formula & symmetry & system & functional & remark & energy of the cheapest swap of two unlike atoms [eV] \\
\hline
Ru₂AcGe₂ & I4/mmm & elements: metals & r²SCAN & - & 3.77 \\
Hf₂N₂Po & P6₃/mmc & - & r²SCAN & - & 6.76 \\
TiSi & Pnma & - & r²SCAN & - & 4.57 \\
L21 GaFeCo₂ & - & elements: metals & r²SCAN & - & 0.58 \\
WZnN₂ & P6₃mc & - & r²SCAN & - & 6.21 \\
RbZrAsSe & R3m & elements: metals & r²SCAN & - & 4.34 \\
CdSmRaPSe₂ & Pnma & - & r²SCAN+rVV10 & - & 1.17 \\
BaCo2Si2 & P21/c & - & r²SCAN & - & 2.01 \\
Co2AlB2 & Cmmm & elements: metals & r²SCAN & - & 1.94 \\
Rb2InIrTe2S2 & R-3m & elements: metals & r²SCAN+rVV10 & - & 1.59 \\
BiMgCs & P6₃/mmc & - & r²SCAN+rVV10 & - & 1.98 \\
La3Ag3Sb4 & I-43d & elements: metals & r²SCAN+rVV10 & another defect is cheaper & 4.20 \\
SnSr₂ & Pnma & elements: metals & r²SCAN+rVV10 & another defect is cheaper & 4.22 \\
VAg₃S₄ & P4̄3m & elements: metals & r²SCAN & - & 1.91 \\
VHgAgO₄ & Imma & - & r²SCAN & - & 0.00 \\
PdDySb & F4̄3m & elements: metals & r²SCAN & another defect is cheaper & 6.85 \\
hexagonal NiSb & - & elements: metals & r²SCAN & another defect is cheaper & 4.63 \\
ThSi2-type YSi2 & I41/amd & elements: metals & r²SCAN & another defect is cheaper & 4.33 \\
ReNaN₂ & R3m & elements: metals & r²SCAN & - & 9.88 \\
W₄NiS₈ & P3̄m1 & - & r²SCAN & - & 6.03 \\